r2SCAN+rVV10 run on cesium gallium selenide (CsGaSe3) in No. 14 finished: net moment = 0.00 μB per atom
r²SCAN run on sodium hafnium phosphide (NaHf3P4) in No. 166 finished: net moment = 0.00 μB per atom
r²SCAN run on lutetium gallium aluminum silicide (LuGaAlSi2) in No. 156 finished: net moment = 0.00 μB per atom
r²SCAN run on ThSe2 (thorium(IV) selenide) in No. 225 finished: net moment = 0.00 μB per atom
r²SCAN run on Sc2BeB2C in P-6m2 finished: net moment = 0.00 μB per atom
r2SCAN+rVV10 run on lead zirconium tin fluoride (Pb2ZrSn4F16) in No. 15 finished: net moment = 0.00 μB per atom
r²SCAN run on strontium platinum phosphide (SrPt2P2) in No. 139 finished: net moment = 0.00 μB per atom
r²SCAN run on cesium thallium oxide (CsTlO2) in No. 12 finished: net moment = 0.00 μB per atom
r²SCAN run on La2Pt2Al intermetallic in No. 71 finished: net moment = 0.00 μB per atom
GGA-PBEsol run on Ti4Mg2C3O3 in No. 164 finished: net moment = 0.00 μB per atom
GGA-PBE run on NaPd2Zn3 intermetallic in No. 191 finished: net moment = 0.00 μB per atom
r²SCAN run on NbVO5 in Cmcm finished: net moment = 0.00 μB per atom